Computed values

1. amorphous In-Ga mixed oxide with a molar In-to-Ga ratio of 1:1, O atom (bonded to 1 In and 3 Ga at 1.91 to 2.45 Å), defect-free quenched configuration #7: DFT-r2SCAN (remark: such values missed their lab check; a learned potential made the glass) quadrupole coupling C_Q of ¹⁷O -3.46 MHz, field-gradient asymmetry η 0.88
2. 5-layer stack of H-MoTe2 in AbA CaC BcB CaC AbA stacking, stacking listed bottom to top, anions in uppercase: r²SCAN+rVV10 (remark: not checked against measurements) valence band maximum relative to the vacuum above (at Γ) -5.048 eV, share of the valence band maximum on layer 1 from the bottom 9 %, share of the valence band maximum on layer 2 from the bottom 27 %, share of the valence band maximum on layer 3 from the bottom 27 %, share of the valence band maximum on layer 4 from the bottom 27 %, share of the valence band maximum on layer 5 from the bottom 9 %
3. (100)-oriented TiN with 8.4 × 10¹⁴ oxygen atoms/cm² added to its bare surface, recoil ejection of TiO from the surface, kick along the outward surface normal applied to TiO as a unit, bridging ligands included, 1 Ti-N, 3 Ti-O and 1 O-Ti surface bonds, Ti 0.25 Å beneath the topmost atom, 0.71 nm² supercell, T = 0 K: PBEsol on r²SCAN geometries (remark: not checked against measurements) frozen-atom removal energy (to take neutral TiO far away with every atom frozen) 15.61 eV
4. Ga–N bond cleavage in Ga(OH)F(H₂O)-NHGa(OH)₂(H₂O) (a cluster model of GaN) by HF together with H₃O⁺ in aqueous solution, 3 more waters included explicitly, 1 mol dm⁻³ etchant with its components already associated, metal first takes up the new ligand: ωB97M-V/SMD//B3LYP-D4 (remark: this method missed its lab check; includes the metal's uptake of water; the metal may hold too few waters; forms with a further bridge, which can be much lower, were left out) Gibbs energy of the reactant complex relative to the separated reactants (25 °C) -38.1 kJ/mol, Gibbs energy of the intermediate relative to the separated reactants (with the bond whole and a new group other than water on the metal, 25 °C) -57.8 kJ/mol, Gibbs energy of the second transition state relative to the separated reactants (Ga-N breaks and H transfer, 25 °C) 15.3 kJ/mol, Gibbs energy of the product complex relative to the separated reactants (25 °C) -94.8 kJ/mol
5. bare (110) surface of NiAl, ordered monolayer of the phosphonic acid C12H24F3O3P (R-PO(OH)2 → RPO3H* + ½ H2, R = 12,12,12-trifluorododecyl), grafting density 2.89 molecules/nm², 1 per simulation cell: optB88-vdW on rev-vdW-DF2 geometries (remark: not checked against measurements; noisy by about 0.05 eV) work function of the uncoated surface 4.90 eV
6. PH₂(ads) → PH(ads) + H(ads) on RuAl(110) with mixed Al/Ru termination: harmonic transition-state theory on r²SCAN+rVV10//rev-vdW-DF2 (remark: the same calculation in rev-vdW-DF2 missed its lab check on barriers; the saddle is mainly another motion than the bond's breaking; the slab's lower magnetic state isn't used) log10 of the forward rate constant in s⁻¹ (200 °C) 9.1, log10 of the forward rate constant in s⁻¹ (300 °C) 9.8, log10 of the forward rate constant in s⁻¹ (400 °C) 10.3, log10 of the backward rate constant in s⁻¹ (300 °C, per site at unit coverages) 5.4
7. the reaction Al(CH3)2(Cp)* → Al(CH3)2* + (Cp)* on Al/Cu-terminated η2-CuAl(001) (axes b < c < a): RPBE//rev-vdW-DF2 (remark: this method puts whole depositions too far uphill) reaction energy (each species adsorbed separately) -0.23 eV
8. amorphous In-Ga-Zn oxide (In:Ga:Zn = 3:2:1), In atom (bonded to 5 O and 1 H; to 6 O without the defect; 2.23 Å from the defect) at an O vacancy holding two H (charge +2; as one H on metal and a hydroxyl; the missing O was bonded to 3 In and 1 Ga; nearest metals In at 2.1 Å, In at 2.2 Å, Ga at 2.4 Å, In at 2.4 Å and Ga at 3.7 Å): LAK on r²SCAN geometries (remark: such values missed their lab check, which had only other elements; a learned potential made the glass) quadrupole coupling C_Q of ¹¹⁵In 193 MHz